Simulation summary

HSE06 predicts that bismuth replacing germanium (BiGe) (next to 1 Ge and 4 Rh) in orthorhombic Y2IrRh3Ge4 (C222, #21) (1 in 12) has an electronic density of states near the Fermi level (within about 0.4 eV) of 0.311 states/eV per atom. r2SCAN-L predicts that rhombohedral La7Pt28Al20Sn (R-3, #148) has an electronic density of states near the Fermi level (within about 0.4 eV) of 0.298 states/eV per atom. LDA predicts that a selenium substitutional (SeTe) in cubic Te (Pm-3m, #221) (1 in 64) has an electronic density of states near the Fermi level (within about 0.4 eV) of 0.585 states/eV per atom. r²SCAN gives VGe2 (Fmmm) an electronic density of states near the Fermi level (within about 0.4 eV) of 0.448 states/eV per atom. mBEEF gives hafnium replacing aluminum (HfAl) in D03 Fe3Al (1 in 8) an electronic density of states near the Fermi level (within about 0.4 eV) of 0.781 states/eV per atom, a spin polarization P close to the Fermi level of -51.96 %, a total spin magnetic moment of the cell of 58.88 Bohr magnetons and a maximum local spin moment of 2.628 Bohr magnetons. r²SCAN predicts that HfZrW2C4 (C2/m) has an electronic density of states near the Fermi level (within about 0.4 eV) of 0.275 states/eV per atom. LDA (VWN) predicts that an antimony substitutional (SbNb) in Nb (1 in 54) has an electronic density of states near the Fermi level (within about 0.4 eV) of 1.328 states/eV per atom. HSE12s gives tetragonal Ti5Si3 (I4/mcm, #140) an electronic density of states near the Fermi level (within about 0.4 eV) of 0.804 states/eV per atom. WC predicts that La2Cu3ZnAl4 (P-4m2) has an electronic density of states near the Fermi level (within about 0.4 eV) of 0.597 states/eV per atom. TASK predicts that scandium replacing palladium (ScPd) in pyrite-type PdSe2 (1 in 8) has an electronic density of states near the Fermi level (within about 0.4 eV) of 0.540 states/eV per atom. PBEsol predicts that orthorhombic Bi3SbSeTe5 (Imm2, #44) has an electronic density of states near the Fermi level (within about 0.4 eV) of 0.602 states/eV per atom. HSE06 predicts that orthorhombic Ta2NbVN4 (Pmm2, #25) has an electronic density of states near the Fermi level (within about 0.4 eV) of 0.041 states/eV per atom. LDA predicts that trigonal WMo2VS8 (P3m1, #156) has an electronic density of states near the Fermi level (within about 0.4 eV) of 0.221 states/eV per atom and a maximum local spin moment of 0.001 Bohr magnetons. PBEsol gives tetragonal Ni2Al3 (I4/mmm, #139) an electronic density of states near the Fermi level (within about 0.4 eV) of 0.276 states/eV per atom. HSE12 gives a neutral germanium-on-vanadium antisite defect (Ge_V) (site 1 of 5) in orthorhombic V12RuGe3 (Pmmm, #47) (32-atom cell) an electronic density of states near the Fermi level (within about 0.4 eV) of 0.523 states/eV per atom. HSE06 predicts that indium replacing palladium (InPd) in monoclinic CaPdSi (P21/c, #14) (1 in 8) has an electronic density of states near the Fermi level (within about 0.4 eV) of 0.284 states/eV per atom. LDA predicts that molybdenum replacing titanium (MoTi) (site 2 of 4) in monoclinic Ti7CuAl6 (P2/m, #10) (1 in 14) has an electronic density of states near the Fermi level (within about 0.4 eV) of 0.889 states/eV per atom. LDA gives a neutral W vacancy in Nb2WCrC2 (P4mm) (24-atom cell) an electronic density of states near the Fermi level (within about 0.4 eV) of 0.511 states/eV per atom. optB88-vdW gives trigonal Nb2Pt3S8Se2 (P-3m1, #164) an electronic density of states near the Fermi level (within about 0.4 eV) of 0.327 states/eV per atom. r2SCAN+SOC gives triclinic Hf5Ti2C7 (P-1, #2) an electronic density of states near the Fermi level (within about 0.4 eV) of 0.130 states/eV per atom. r2SCAN-L predicts that Bi substituting for Zr (site 2 of 2) in Zr4GaN2S (P-6m2) (1 in 16) has an electronic density of states near the Fermi level (within about 0.4 eV) of 0.393 states/eV per atom. PBEsol predicts that a neutral zirconium vacancy (VZr) in tetragonal ZrZnGa2 (P4/mmm, #123) (32-atom cell) has an electronic density of states near the Fermi level (within about 0.4 eV) of 0.310 states/eV per atom. OFR2 gives a neutral indium vacancy (VIn) in orthorhombic Mg2Rh3In (Cmmm, #65) (54-atom cell) an electronic density of states near the Fermi level (within about 0.4 eV) of 0.634 states/eV per atom. OFR2 predicts that monoclinic TaS2 (Cm, #8) has an electronic density of states near the Fermi level (within about 0.4 eV) of 0.519 states/eV per atom. PBEsol predicts that a neutral silver-on-platinum antisite defect (AgPt) in tetragonal PtAgCu3 (I4mm, #107) (25-atom cell) (remark: doubtful) has an electronic density of states near the Fermi level (within about 0.4 eV) of 0.368 states/eV per atom. SG4 predicts that Au substituting for Pd (next to 4 Hf and 8 Pd) in ScHfPd6 (P4/mmm) (1 in 24) (remark: doubtful: the average over energy may be far from the value at the Fermi level itself, and can even change the other way) has an electronic density of states near the Fermi level (within about 0.4 eV) of 0.258 states/eV per atom. GAM gives tetragonal Fe8Co (I4/mmm, #139) an electronic density of states near the Fermi level (within about 0.4 eV) of 0.711 states/eV per atom, a spin polarization P close to the Fermi level of -63.51 % and a maximum local spin moment of 2.739 Bohr magnetons. r²SCAN predicts that tetragonal Pd8Ge (I4/mmm, #139) has an electronic density of states near the Fermi level (within about 0.4 eV) of 1.011 states/eV per atom. SOGGA gives a neutral magnesium vacancy (VMg) (site 2 of 3) in triclinic Mg5Pt3 (P-1, #2) (32-atom cell) an electronic density of states near the Fermi level (within about 0.4 eV) of 0.346 states/eV per atom. HSE06 gives tetragonal SrRu2P2 (I4/mmm, #139) an electronic density of states near the Fermi level (within about 0.4 eV) of 0.249 states/eV per atom. PBEsol predicts that lead replacing aluminum (PbAl) in tetragonal Ti3Co4Al (P4/mmm, #123) (1 in 4) has an electronic density of states near the Fermi level (within about 0.4 eV) of 0.890 states/eV per atom, a spin polarization P close to the Fermi level of 14.81 %, a total spin magnetic moment of the cell of 10.78 Bohr magnetons and a maximum local spin moment of 0.762 Bohr magnetons. vdW-DF-cx gives Cd4ZrSc3Bi4 (I-42m) an electronic density of states near the Fermi level (within about 0.4 eV) of 0.581 states/eV per atom.